First-principles data

Fr3Fe2Cl8 (#12)
functional: r2SCAN+U+rVV10
log moment slope with log volume: 0.00
hydrostatic bulk modulus: 16.4 GPa